{"formula": "SiO2(101) surface in the α-cristobalite phase with a silanol number of 4.9 OH/nm² (single silanols)", "case": "etch step (*O)SiF3 + CF2(g) → SiF3-CF2-*O (CF2 inserting into the Si-O back bond; once the site has reacted with 2 HF), 1.63 nm² supercell", "xc": "transition-state theory on RPBE//r²SCAN+rVV10", "remark": "r2SCAN+rVV10 missed its lab check on barriers", "decadic logarithm of the barrier-crossing frequency per vacant site in s⁻¹ from the gas at 1 Torr and 25 °C": -18.3, "decadic logarithm of the barrier-crossing frequency per vacant site in s⁻¹ from the gas at 1 Torr and 250 °C": -10.5, "decadic logarithm of the barrier-crossing frequency per vacant site in s⁻¹ from the gas at 1 Torr and 600 °C": -6.1}
{"formula": "Si(001)-(2×1):H at an in-plane strain of +3.0%", "case": "reaction SiH4(g) + H* → SiH3* + H2(g) (exchange with a surface group; the molecule's Si atom gives one of its own H atoms to the leaving group, and takes the surface's) at a surface Si atom, surface cell area 2.51 nm²", "xc": "transition-state theory on r²SCAN+rVV10", "remark": "not checked against measurements", "log10 of the number of barrier crossings per second per free site from the gas at 1 Torr, 400 °C": -11.2, "log10 of the number of barrier crossings per second per free site from the gas at 1 Torr, 600 °C": -7.5, "log10 of the number of barrier crossings per second per free site from the gas at 1 Torr, 800 °C": -5.1, "log10 of the number of barrier crossings per second per free site from the gas at 1 Torr, 1000 °C": -3.4}
{"formula": "(2×1) Ge(100) with one hydrogen atom chemisorbed on each atom of the surface dimers", "case": "etch step (*Ge)2(*GeH)GeH + H2O(g) → (*Ge)2(*GeH)Ge(OH) + H2(g) (H2O replacing H), 1.28 nm² supercell", "xc": "transition-state theory on rev-vdW-DF2//r²SCAN+rVV10", "remark": "r2SCAN+rVV10 missed its lab check on barriers", "decadic logarithm of the barrier-crossing frequency per vacant site in s⁻¹ from the gas at 1 Torr and 25 °C": -21.1, "decadic logarithm of the barrier-crossing frequency per vacant site in s⁻¹ from the gas at 1 Torr and 250 °C": -10.8, "decadic logarithm of the barrier-crossing frequency per vacant site in s⁻¹ from the gas at 1 Torr and 600 °C": -5.2, "log₁₀ of the surface reaction rate constant k (s⁻¹) from the adsorbed state at 25 °C": -15.7, "log₁₀ of the surface reaction rate constant k (s⁻¹) from the adsorbed state at 250 °C": -4.1}
{"formula": "Cl-terminated Si(001)-(2×1)", "case": "reaction AsH3(g) + Cl* → AsH2* + HCl(g) (exchange with a surface group; the two bonds swap partners) at a surface Ge atom next to Ge, surface cell area 2.36 nm²", "xc": "transition-state theory on HSE06-D3(BJ)//r²SCAN+rVV10", "remark": "not checked against measurements", "log10 of the number of barrier crossings per second per free site from the gas at 1 Torr, 400 °C": -1.9, "log10 of the number of barrier crossings per second per free site from the gas at 1 Torr, 600 °C": -0.9, "log10 of the number of barrier crossings per second per free site from the gas at 1 Torr, 800 °C": -0.2, "log10 of the number of barrier crossings per second per free site from the gas at 1 Torr, 1000 °C": 0.3, "log10 k (s⁻¹) for barrier crossing from the adsorbed state, 400 °C": 5.6}